When vacancy-assisted Mn migration in iridium monosilicide (space group Pnma) (Ir sublattice, paired with V_Ir, lattice parameters b < a < c) is calculated with PBEsol on r²SCAN geometries (remark: not checked against measurements), the Eb(solute–vacancy), with Eb > 0 for attraction is 0.03 eV. When vacancy-assisted Zn migration in ruthenium monosilicide (space group Pm3̄m) (substituting for Ru, as a complex with a vacant Ru site) is calculated with PBEsol on r²SCAN geometries (remark: not checked against measurements), the Eb(solute–vacancy), with Eb > 0 for attraction is 0.19 eV. When La migration by the vacancy mechanism in NiAl (space group Pm-3m) (on Ni's site, paired with a vacancy of Ni) is calculated with RPBE on r²SCAN geometries (remark: not checked against measurements; may not be converged with the cell's size; the host rearranges differently round the pair and the lone vacancy; in the lowest pair an atom of Al has filled the Ni vacancy and left its own site empty), the Eb(solute–vacancy), with Eb > 0 for attraction is 1.06 eV. We ran optB86b-vdW on r²SCAN geometries on vacancy-assisted Mn migration in tantalum mononitride (space group P6̄m2) (substituting for N, as a complex with a vacant N site) (remark: not checked against measurements) and found that its Eb(solute–vacancy), with Eb > 0 for attraction is 0.87 eV.